Computed values

## second transition state in the aqueous cleavage of the Ge-O bond of Ge(GeH3)(OH)2-OGeH3 (a cluster model of germanium's native oxide) by H2O2 (keeping its O-O bond), 3 further explicit waters, etchant at 1 mol/L, associative path; at this point: H transfer
ωB97M-V/SMD//B3LYP-D4 results
WBI of the Ge–O bond to the leaving group: 0.59
charge of the central Ge in Knizia's intrinsic atomic orbital scheme: 1.32 e
IAO atomic charge on the departing O atom: -0.83 e